DFT results

1. the 180° domain wall on (11-20) in wurtzite GaN, the armchair inversion boundary, at +1% biaxial strain across the polar axis: r2SCAN+rVV10 avg. Ga bond length, mid-domain 1.954 Å, d_mean(Ga) at the domain wall 1.949 Å, mean bond length lav of Ga at the top of the barrier to domain-wall motion 1.943 Å
2. rutile TiO2 with 2 Ga_Ti and 1 V_O per 8-f.u. cell, lowest arrangement found, (101) film clamped to the lattice of RuO2, space group P1: r2SCAN+rVV10 (remark: not checked against measurements; for one orientation of the dopants) mean distance between gallium and its coordinating neighbours 1.914 Å, shortest nearest-neighbour bond length at Ga sites 1.869 Å, CN_eff(Ga) 5, maximum atomic displacement of Ga relative to its ideal position 0.35 Å, mean distance between titanium and its coordinating neighbours 1.934 Å, shortest nearest-neighbour bond length at Ti sites 1.747 Å
3. the 180° domain wall on (10-10) in wurtzite Ga0.935Sc0.065N, the zigzag inversion boundary IDB*, one random arrangement of 216 sites: r2SCAN+rVV10 avg. Ga bond length, mid-domain 1.948 Å, avg. Sc bond length, mid-domain 2.060 Å, d_mean(Ga) at the domain wall 1.942 Å, d_mean(Sc) at the domain wall 2.060 Å
4. 180° domain wall parallel to (10-10) in Ga0.630Sc0.370N (wurtzite, P6_3mc), the zigzag inversion boundary IDB*, one random arrangement of 216 sites: r2SCAN+rVV10 avg. Ga bond length, mid-domain 1.963 Å, avg. Sc bond length, mid-domain 2.079 Å, d_mean(Ga) at the domain wall 1.959 Å, d_mean(Sc) at the domain wall 2.077 Å
5. 180° domain wall parallel to (11-20) in Ga0.500Sc0.500N (wurtzite, P6_3mc), the armchair inversion boundary, one random arrangement of 240 sites: r2SCAN+rVV10 avg. Ga bond length, mid-domain 1.971 Å, avg. Sc bond length, mid-domain 2.086 Å, d_mean(Ga) at the domain wall 1.972 Å, d_mean(Sc) at the domain wall 2.094 Å
6. anatase TiO2:Ga,Sb (4 Ga and 4 Sb at Ti sites, 8-formula-unit cell), lowest arrangement found, stress-free, space group P2/c: r2SCAN+rVV10 (remark: not checked against measurements) mean distance between gallium and its coordinating neighbours 1.973 Å, shortest nearest-neighbour bond length at Ga sites 1.942 Å, CN_eff(Ga) 5.9, maximum atomic displacement of Ga relative to its ideal position 0.08 Å, mean distance between antimony and its coordinating neighbours 1.984 Å, shortest nearest-neighbour bond length at Sb sites 1.945 Å
7. 180° domain wall parallel to (11-20) in GaP (wurtzite, P6_3mc), the armchair inversion boundary, at +3% biaxial strain across the polar axis: r2SCAN+rVV10 avg. Ga bond length, mid-domain 2.394 Å, d_mean(Ga) at the domain wall 2.394 Å, mean bond length lav of Ga at the top of the barrier to domain-wall motion 2.385 Å
8. rutile TiO2 with 2 Ga for Ti and 1 O vacancy in 8 formula units, lowest arrangement found, stress-free, space group P1: r2SCAN+rVV10 (remark: not checked against measurements) mean distance between gallium and its coordinating neighbours 1.922 Å, shortest nearest-neighbour bond length at Ga sites 1.870 Å, CN_eff(Ga) 4.9, maximum atomic displacement of Ga relative to its ideal position 0.37 Å, mean distance between titanium and its coordinating neighbours 1.940 Å, shortest nearest-neighbour bond length at Ti sites 1.745 Å